## CsBe<sub>4</sub>P<sub>3</sub> (space group P4/mmm), +1% uniaxial strain along [100]
DFT (PBEsol) results
elastic strain energy: 0.720 meV atom⁻¹
uniaxial stress σ (positive in tension): 1.423 GPa

## TiTaInC (space group P6<sub>3</sub>mc)
LAK results
near-Fermi-level density of states (DOS, window half-width ≈ 0.2 eV): 0.337 states/eV per atom